Simulation summary

Q: What does LDA+U give for VCa<sub>2</sub>O<sub>4</sub> (No. 55)?
A: The magnetic moment is 0.14 μB per atom.

Q: What does DFT (r2SCAN) give for TaW3S2Se6 (Pmm2)?
A: The density of states within about 0.4 eV of the Fermi level is 0.303 states/eV per atom.

Task: estimate the DFT (r2SCAN) result for HfZnN<sub>2</sub> (No. 166).
Answer: lattice constant a 3.316 Å, lattice constant c 17.29 Å, density 8.227 g/cm³, mean distance to the nearest neighbour 1.906 Å and shortest distance between two atoms 1.810 Å

Q: What does DFT (r2SCAN) give for a slab model of the (0001) surface of Ru<sub>3</sub>Nb (~9 Å thick)?
A: The density of states within about 0.2 eV of the Fermi level is 0.933 states/eV per atom.

Q: What does DFT (r2SCAN) give for ordered Zr<sub>0.25</sub>Ti<sub>1.75</sub>C (No. 6)?
A: The lattice constant a is 5.209 Å, the lattice constant b is 6.229 Å and the lattice constant c is 5.388 Å.

Task: estimate the rev-vdW-DF2 result for ZrMoWO8 (P3m1).
Answer: volume 16.3 Å³ per atom

Task: estimate the rVV10 result for TaV3Te8 (P-6m2).
Answer: density of states within about 0.4 eV of the Fermi level 0.662 states/eV per atom, spin polarisation near the Fermi level -5.77 % and largest spin moment on one atom 1.043 μB

Task: estimate the rev-vdW-DF2 result for InSbS<sub>4</sub> (No. 10).
Answer: theoretical band gap 0.17 eV

Q: What does hybrid DFT (HSE06) give for a (010)-oriented surface of V<sub>2</sub>BaO<sub>6</sub> (No. 12) (5.6 Å thick)?
A: The theoretical band gap is 4.70 eV.

Q: What does DFT (r2SCAN) give for a neutral C interstitial defect in Al<sub>8</sub>Fe<sub>4</sub>Lu (No. 139) (26-atom supercell, referenced to the pure elements) (remark: doubtful: it includes the strain energy of another functional's geometry)?
A: The formation energy is 2.06 eV.

Task: estimate the LAK result for a neutral Al-on-P antisite in Ga2AlN2P (Imm2) (30-atom cell, from the pure elements) (remark: doubtful: it includes the strain energy of another functional's geometry).
Answer: formation energy 3.60 eV

Q: What does hybrid DFT (HSE06) give for substitutional Bi on the Mg site (next to 2 S and 2 Te) in Zn<sub>3</sub>Mg<sub>3</sub>S<sub>2</sub>Te<sub>4</sub> (No. 1) (1 out of 9)?
A: The lattice constant a is 4.334 Å, the lattice constant b is 8.557 Å, the lattice constant c is 9.617 Å, the mean distance from the doped site to its 4 nearest neighbours is 2.961 Å and the change in volume per atom is 2.017 %.